First-principles data

r2SCAN+rVV10 run on t-Hf0.5Zr0.5O2 (110) slab in vacuum (P42/nmc, 6 cation layers), orientation given for a 3.6 Å × 3.6 Å × 5.2 Å cell, alternating hafnium and zirconium planes, biaxial strain ε = -1.5%, bare surfaces (remark: not checked against measurements; it may have no barrier to the lower form; only metastable) finished: ECN of cation layer 1 from each surface, averaged over the two sides = 4.9, ECN of cation layer 2 from each surface, averaged over the two sides = 6.5, ECN of cation layer 3 from each surface, averaged over the two sides = 6.9
r2SCAN+rVV10 run on substrate-free SnO2 film (tetragonal rutile, P42/mnm) with (001) orientation and 16 layers of cations, uncovered surfaces (remark: not checked against measurements) finished: ECN of cation layer 1 from each surface, averaged over the two sides = 4.0, ECN of cation layer 2 from each surface, averaged over the two sides = 5.9, ECN of cation layer 3 from each surface, averaged over the two sides = 6.0, ECN of cation layer 4 from each surface, averaged over the two sides = 6.0, ECN of cation layer 5 from each surface, averaged over the two sides = 6.0, ECN of cation layer 6 from each surface, averaged over the two sides = 6.0
r2SCAN+rVV10 run on a free-standing (110) film of 8 cation layers cut from polar orthorhombic (Pca21) ZrO2, polar axis c, with 1 H2O taken up on each face per 37 Å² cell (remark: not checked against measurements) finished: ECN of cation layer 1 from each surface, averaged over the two sides = 5.9, ECN of cation layer 2 from each surface, averaged over the two sides = 6.5, ECN of cation layer 3 from each surface, averaged over the two sides = 6.7, ECN of cation layer 4 from each surface, averaged over the two sides = 6.7
r2SCAN+rVV10 run on free-standing (111)-cut slab of CaF₂-type CeO2 (Fm-3m) containing 5 cation planes, with 1 adsorbed NH3 per face in a 51 Å² surface unit cell (remark: not checked against measurements) finished: ECN of cation layer 1 from each surface, averaged over the two sides = 7.2, ECN of cation layer 2 from each surface, averaged over the two sides = 8.0, ECN of cation layer 3 from each surface, averaged over the two sides = 8.0
r2SCAN+rVV10 run on M-phase (P21/c) HfO2 (011) film with 8 layers of metal ions and vacuum on both sides, O adatoms bound as peroxide, 1 per 37 Å² on each surface (remark: not checked against measurements) finished: ECN of cation layer 1 from each surface, averaged over the two sides = 5.5, ECN of cation layer 2 from each surface, averaged over the two sides = 6.4, ECN of cation layer 3 from each surface, averaged over the two sides = 6.8, ECN of cation layer 4 from each surface, averaged over the two sides = 6.8
r2SCAN+rVV10 run on a free-standing (-201) film of 2 cation layers cut from θ (C2/m) Al2O3, indexed on a 11.8 × 2.9 × 5.6 Å cell, bare (remark: not checked against measurements; the film left that phase as it relaxed, and what it became depends on the search) finished: effective coordination number (ECoN) of cation layer 1 from the higher-vacuum-level surface = 4.2, effective coordination number (ECoN) of cation layer 2 from the higher-vacuum-level surface = 4.5
r2SCAN+rVV10 run on a free-standing (101) film of 3 cation layers cut from rutile (P42/mnm) TiO2, bare (remark: not checked against measurements) finished: ECN of cation layer 1 from each surface, averaged over the two sides = 4.4, ECN of cation layer 2 from each surface, averaged over the two sides = 6.0
r2SCAN+rVV10 run on freestanding GaN thin film with (110) surfaces and 3 cation layers derived from the Fm-3m rocksalt structure, uncovered surfaces (remark: not checked against measurements) finished: ECN of cation layer 1 from each surface, averaged over the two sides = 4.0, ECN of cation layer 2 from each surface, averaged over the two sides = 6.0
r2SCAN+rVV10 run on unsupported w-ZnO(11-20) film (P6_3mc, 10 cation layers), with 1 adsorbed HCl per face in a 29 Å² surface unit cell (remark: not checked against measurements) finished: ECN of cation layer 1 from each surface, averaged over the two sides = 3.3, ECN of cation layer 2 from each surface, averaged over the two sides = 3.9, ECN of cation layer 3 from each surface, averaged over the two sides = 4.0, ECN of cation layer 4 from each surface, averaged over the two sides = 4.0, ECN of cation layer 5 from each surface, averaged over the two sides = 4.0
r2SCAN+rVV10 run on unsupported w-AlN(11-20) film (P6_3mc, 10 cation layers), with 1 adsorbed HF per face in a 27 Å² surface unit cell (remark: not checked against measurements) finished: ECN of cation layer 1 from each surface, averaged over the two sides = 3.4, ECN of cation layer 2 from each surface, averaged over the two sides = 4.0, ECN of cation layer 3 from each surface, averaged over the two sides = 4.0, ECN of cation layer 4 from each surface, averaged over the two sides = 4.0, ECN of cation layer 5 from each surface, averaged over the two sides = 4.0
r2SCAN+rVV10 run on free-standing (01-11) film of 6 cation layers cut from hexagonal (P-3m1) La2O3, 2×1 slab with H2O adsorbed on both sides, 3 per 55 Å² on each, indexed to a 3.9 × 3.9 × 6.1 Å cell (remark: not checked against measurements) finished: ECN of cation layer 1 from each surface, averaged over the two sides = 6.3, ECN of cation layer 2 from each surface, averaged over the two sides = 6.0, ECN of cation layer 3 from each surface, averaged over the two sides = 5.9